First-principles data

1. cubic InAs in No. 216, Sb on In's site at the intrinsic stacking fault on (111), defect charge of 0: HSE06 on r2SCAN geometries (VASP) (remark: not checked against measurements) ΔE_seg (site adjacent to the fault plane, nearest position, negative = segregation favored) -0.076 eV
2. hexagonal SiC in No. 186, Si on C's site at the single Shockley stacking fault (3,1) on (0001), 4H stacking, Zhdanov indices ordered towards the Si face, total charge 0 e: r2SCAN (VASP) (remark: not checked against measurements) segregation energy at the site closest to the fault plane (relative to the bulk cubic site, negative if bound) 0.007 eV